First-principles data

| Compound | Symmetry | Theory | Formation energy from the elements [eV atom⁻¹] |
|---|---|---|---|
| Tl3TeO3F3 | R3m | r2SCAN meta-GGA | -1.5 |